Computed values

[HSE03] rutile-type VF₂, +1% biaxial strain in (001), no Poisson relaxation: highest spin moment of any atom = 2.732 μ_B
[HSE06@PBE] cristobalite-type BAsO₄, (001) in-plane biaxial strain of +1.5%: calculated direct band gap = 6.677 eV
[PBEsol] fluorite-type PtIn₂, (001) in-plane biaxial strain of -1% (remark: without LO-TO splitting): highest phonon wavenumber at q = 0 (without LO–TO splitting) = 144 1/cm
[PBEsol] lutetium yttrium aluminum oxide (LuYAl₂O₆) [No. 121]: calculated energy band gap = 3.74 eV
[PBEsol] yttrium scandium oxide (YScO₃) [No. 194]: length of lattice vector a = 3.550 Å, lattice parameter c = 12.20 Å, ρ_calc = 4.535 g/cm3, avg. NN distance rNN = 2.096 Å [expt.: YScO3 (perovskite, Pnma): density 4.931 g/cm³ (from unit-cell volume)]
[HSE06] lithium vanadium selenide (LiVSe₂) [No. 166]: net magnetization = 0.50 μ_B/atom
[r²SCAN] BiGeSbTe₄ [No. 119] (remark: doubtful: it includes the strain energy of another functional's geometry): formation energy from the elements = -0.01 eV/atom
[r²SCAN] yttrium indium aluminum nitride (YInAl₂N₄) [No. 25]: electron effective mass m* = 0.20 m₀
[PBEsol] Sn5SiGe6 [P3m1], +2% biaxial strain in the (11-20) plane: direction-averaged in-plane stress σip (positive for tension) = 2.140 GPa
[MACE-MPA-0 (machine-learned potential)] ordered NbAs₀.₅P₀.₅ [No. 187]: bulk modulus B0 = 184 GPa
[PBE+D3(BJ)] W2S3Se [P21/m]: formation energy from the elements = -0.86 eV/atom
[PBE] hcp Nb [P63/mmc]: density of states within about 0.2 eV of the Fermi energy = 1.415 states/eV per atom, ⟨vF⟩ = 4.606 10⁵ m/s, energy relative to bcc = 291.9 meV/atom
[rev-vdW-DF2] intermetallic PdHf₂ [No. 225], cell parameters taken from PdAl₂ (remark: without LO-TO splitting): highest phonon wavenumber at q = 0 (without LO–TO splitting) = 231 1/cm
[PBE] ordered Hg₀.₅Zn₀.₅Te [No. 156] (remark: without LO-TO splitting): highest phonon wavenumber at q = 0 (without LO–TO splitting) = 161 1/cm
[HSEsol] yttrium copper gallium oxide (YCu₂GaO₄) [No. 164]: calculated direct band gap = 2.951 eV
[PBE] cesium rubidium lead iodide (Cs₂RbPb₃I₉) [No. 164]: average volume per atom = 52.2 Å3/atom
[PBE] RhNiAl2 [P4/mmm]: average volume per atom = 13.0 Å3/atom
[LDA] γ-MoC [P-6m2]: average volume per atom = 10.0 Å3/atom
[PET-MAD-S 1.6 (machine-learned potential)] PbBe₄SSe₄ [No. 44] (remark: without LO-TO splitting): highest phonon wavenumber at q = 0 (without LO–TO splitting) = 589 1/cm
[MACE-MPA-0 (machine-learned potential)] tungsten niobium carbide (W₃NbC₄) [No. 123]: bulk modulus B0 = 307 GPa
[PBE] ordered SnS₀.₅Se₁.₅, nanosheet: VBM depth below vacuum = 6.06 eV
[MS2] SnAsGe₂ [No. 25], at 2 GPa: ⟨vF⟩ = 9.724 10⁵ m/s
[PET-MAD-S 1.6 (machine-learned potential)] L10 NiZn [P4/mmm], +3% biaxial strain in the (001) plane, other dimensions held (remark: without LO-TO splitting): highest phonon wavenumber at q = 0 (without LO–TO splitting) = 232 1/cm
[GW (G0W0 from PBE)] sodium magnesium arsenide (NaMgAs) [No. 129], (001) in-plane biaxial strain of -0.75%: calculated energy band gap = 1.72 eV